Calculated properties

Compound  Symmetry  Case  Theory  Remark  ΔE (vs. Cmcm phase) [meV/atom]
yttrium germanide (YGe)  No. 216  -  HSE06  doubtful: it includes the strain energy of another functional's geometry  1167
IrSn intermetallic  No. 221  -  PET-OMAD-S (machine-learned potential)  -  285.9
LaBi2 intermetallic  No. 129  -  r²SCAN  doubtful: it includes the strain energy of another functional's geometry  77.39
yttrium carbide (YC)  No. 187  -  SevenNet-l3i5 (machine-learned potential)  -  335.6
NTe  No. 63  initial symmetry P21/c  r²SCAN  doubtful: it includes the strain energy of another functional's geometry  0.36
cubic VC  -  -  HSE06  doubtful: it includes the strain energy of another functional's geometry  -502.1
Hf2FeSi  Amm2  -  HSE06  doubtful: the cells may be in different spin or electronic states, so their differences needn't come from the stated change  204.6
tin selenide (SnSe)  No. 216  -  rev-vdW-DF2  -  310.7
CaZn intermetallic  No. 123  -  RPA@r2SCAN  -  23.11
PbFBr  Cmcm  started as P21/m  HSE06  doubtful: it includes the strain energy of another functional's geometry  0.04
V3C  Pmmn  -  r2SCAN+rVV10  doubtful: it includes the strain energy of another functional's geometry  37.87
lanthanum indium telluride (La2InTe)  No. 47  -  r2SCAN+D3(BJ)  doubtful: it includes the strain energy of another functional's geometry  92.93
YPd intermetallic  No. 221  -  HSE06  doubtful: it includes the strain energy of another functional's geometry  37.57
PuPt intermetallic  No. 221  -  LDA (VWN)  doubtful: it includes the strain energy of another functional's geometry  43.40
CuAl intermetallic  No. 187  -  LDA  doubtful: it includes the strain energy of another functional's geometry  174.8
LaGe  P63/mmc  started as wurtzite  BEEF-vdW  doubtful: it includes the strain energy of another functional's geometry  556.4
scandium silicide (ScSi2)  No. 191  -  RPA@r2SCAN  -  187.0
Hf3Fe  Pnma  -  LDA  doubtful: it includes the strain energy of another functional's geometry  16.03
TiCoCu intermetallic  No. 107  -  RPA@PBEsol  doubtful: it includes the strain energy of another functional's geometry  38.02
lanthanum ruthenium carbide (LaRuC2)  No. 38  -  vdW-DF  doubtful: it includes the strain energy of another functional's geometry  7.17
hafnium germanide (HfGe2)  No. 139  -  M06-SX  doubtful: it includes the strain energy of another functional's geometry  281.7
copper oxide (CuO2)  No. 136  -  LDA+U  doubtful: it includes the strain energy of another functional's geometry  -21.21
BaIrGa2 intermetallic  No. 65  -  LDA  doubtful: it includes the strain energy of another functional's geometry  67.43